Computed values

| Compound | Symmetry | Functional | Energy of formation [eV per atom] |
|---|---|---|---|
| CdSb2Se2S2 | R-3m | r2SCAN+rVV10 | -0.41 |
| Li$_2$Ba$_3$Zr(PO$_4$)$_4$ | P$\bar{3}$ | r2SCAN meta-GGA | -2.99 |
| ZnCo$_2$O$_4$ | R3m | r2SCAN meta-GGA | -1.39 |
| Mg$_3$GaN$_3$ | R3m | r2SCAN meta-GGA | -0.80 |
| SbBrF2 | P21 | r2SCAN+D4 | -1.86 |
| KTl$_5$O$_3$ | P31m | r2SCAN meta-GGA | -0.82 |
| KNaCuAsS4 | I-4 | r2SCAN+rVV10 | -0.75 |
| Sb4B3N3Te3 | P3 | rev-vdW-DF2 | -0.64 |
| ordered ZnZr$_{0.5}$Ti$_{0.5}$N$_2$ | P3m1 | GGA-PBEsol | -0.94 |
| Mg2Fe3GeSi2N8 | P1 | r2SCAN meta-GGA | -0.69 |
| Be$_2$Nb$_2$O$_7$ | P$\bar{1}$ | r2SCAN meta-GGA | -2.89 |
| Be$_2$SiC$_2$ | P$\bar{4}$m2 | r2SCAN+rVV10 | -0.07 |
| V$_5$SiC$_2$ | I4/mcm | r2SCAN meta-GGA | -0.61 |
| Hf$_3$RuOs$_2$ | Cmcm | r2SCAN meta-GGA | -0.37 |
| Sc$_3$SeS$_3$ | Cm | r2SCAN meta-GGA | -2.11 |
| HgGa2GeP4 | Pmn21 | HSE06 hybrid DFT | -0.26 |